DFT results

FSe2SrY(100) (space group P4/nmm, no. 129), 8.1-Å-thick slab by optB88-vdW (remark: doubtful: it includes the strain energy of another functional's geometry) -> surface energy 0.82 J m⁻²
Rh2ScSi2(100) (space group I4/mmm, no. 139), 7.9-Å-thick slab by r²SCAN -> surface energy 2.12 J m⁻²
Pd8Sn(110) (space group I4/mmm, no. 139), 17.6-Å-thick slab by vdW-DF-C09 -> surface energy 2.13 J m⁻²
V5Pd (space group C2/m), (100) surface, 8.9 Å film by GGA-PBEsol -> surface energy 3.24 J m⁻²
Cd2Mg2STe3(010) (space group Cm, no. 8), 11.1-Å-thick slab by PET-OMAD-S+D3(BJ) (machine-learned potential) -> surface energy 0.53 J m⁻²
ZrAg2In (space group Fm-3m), (110) surface, 4.7 Å film by r²SCAN+SOC -> surface energy 1.10 J m⁻²
YP5 (space group P21/m), (001) surface, 10.3 Å film by LDA (remark: doubtful: it includes the strain energy of another functional's geometry) -> surface energy 1.52 J m⁻²
Fe2Ir(001) (space group Cmcm, no. 63), 10.1-Å-thick slab by HSE (remark: not the ground state; doubtful: it includes the strain energy of another functional's geometry) -> surface energy 1.09 J m⁻²
CHfNbSn(11-20) (space group P63mc, no. 186), 8.1-Å-thick slab by r²SCAN+SOC (remark: doubtful: it includes the strain energy of another functional's geometry) -> surface energy 1.95 J m⁻²
hcp ruthenium(10-11) (space group P63/mmc, no. 194), 10.2-Å-thick slab by r²SCAN -> surface energy 3.18 J m⁻²
HfRuFeGa (space group F-43m), (110) surface, 8.6 Å film by SOGGA (remark: doubtful: it includes the strain energy of another functional's geometry) -> surface energy 2.38 J m⁻²
NiSn2(010) (space group Pnma, no. 62), 4.0-Å-thick slab by PET-OMat-S (machine-learned potential) -> surface energy 0.74 J m⁻²
Mg3Zr2(0001) (space group R-3m, no. 166), 12.9-Å-thick slab by PET-MAD-S 1.6 (machine-learned potential) -> surface energy 1.90 J m⁻²
Mg2PbS3 (space group P-3m1), (11-20) surface, 5.7 Å film by PET-OMat-S (machine-learned potential) -> surface energy 0.72 J m⁻²
PdAuBi6 (space group R-3), (11-20) surface, 7.0 Å film by r²SCAN (remark: doubtful: the cells may differ in a second way, such as a distortion that only some of them made, so their differences needn't come from the stated change) -> surface energy 0.38 J m⁻²
Bi2GaHf6(10-10) (space group P-62m, no. 189), 19.7-Å-thick slab by GGA-PBEsol -> surface energy 1.50 J m⁻²
Ga2Ni8Sb(001) (space group C2/m, no. 12), 16.4-Å-thick slab by GGA-PBEsol -> surface energy 2.19 J m⁻²
NaS2Zr(11-20) (space group R-3m, no. 166), 3.6-Å-thick slab by r²SCAN -> surface energy 0.74 J m⁻²
InNiPdY(110) (space group F-43m, no. 216), 4.6-Å-thick slab by MACE-MPA-0 (machine-learned potential) -> surface energy 0.83 J m⁻²
Ti5RhCo4 (space group P4/mmm), (101) surface, 11.5 Å film by BEEF-vdW (remark: doubtful: it includes the strain energy of another functional's geometry) -> surface energy 2.45 J m⁻²
Heusler YAu2In (space group Fm-3m), (110) surface, 4.9 Å film by LDA (remark: doubtful: it includes the strain energy of another functional's geometry) -> surface energy 1.20 J m⁻²
RuTa5(110) (space group P4/mmm, no. 123), 4.5-Å-thick slab by MS-PBEl (remark: doubtful: it includes the strain energy of another functional's geometry) -> surface energy 2.66 J m⁻²
AuMgZn2(100) (space group I-4m2, no. 119), 10.1-Å-thick slab by HSEsol+SOC (remark: doubtful: it includes the strain energy of another functional's geometry) -> surface energy 1.12 J m⁻²
Hf2Co2Au (space group P4/mbm), (101) surface, 10.2 Å film by HISS (remark: doubtful: it includes the strain energy of another functional's geometry) -> surface energy 2.32 J m⁻²